First-principles data

BaCaTi₂O₆ (Amm2, #38), biaxially strained by +1.5% in the (010) plane by rigid-ion Morse (force field) (remark: doubtful) => energy difference ΔE with respect to the unstrained lattice 5.766 meV per atom, ⟨σ∥⟩ (tension positive) 4.978 GPa
Ta₃Nb₂VAs₃P₃ (C2, #5), +4.5% uniaxial deformation along [001], cell otherwise fixed by PET-OMat-S (machine-learned potential) => energy difference ΔE with respect to the unstrained lattice 33.10 meV per atom, axial stress under uniaxial loading (tensile positive) 13.32 GPa
SiTe (C2, #5), +1% uniaxial deformation along [100], cell otherwise fixed by r²SCAN+D3(BJ) => energy difference ΔE with respect to the unstrained lattice 0.319 meV per atom, axial stress under uniaxial loading (tensile positive) 0.328 GPa
TaW₃ (Immm, #71), biaxially strained by +1.5% in the (100) plane by PET-OMAD-S (machine-learned potential) => energy difference ΔE with respect to the unstrained lattice 8.801 meV per atom, ⟨σ∥⟩ (tension positive) 5.819 GPa
Ga₂IBr (C2/m, #12), biaxially strained by -2.4% in the (001) plane by rev-vdW-DF2 => energy difference ΔE with respect to the unstrained lattice 6.154 meV per atom, ⟨σ∥⟩ (tension positive) -1.153 GPa
SnGe4Si7 (Cm), -1% biaxial strain in the (010) plane by DFT-r2SCAN => energy difference ΔE with respect to the unstrained lattice 2.809 meV per atom, ⟨σ∥⟩ (tension positive) -2.043 GPa
Pb₂CdS₃ (I4/mmm, #139), biaxially strained by +1.5% in the (110) plane by DFT (LDA) => energy difference ΔE with respect to the unstrained lattice 5.047 meV per atom, ⟨σ∥⟩ (tension positive) 2.224 GPa
CoNi4 (I4/m), +3% shear strain between [110] and [001] by EAM (force field) => energy difference ΔE with respect to the unstrained lattice 3.702 meV per atom, τ 3.588 GPa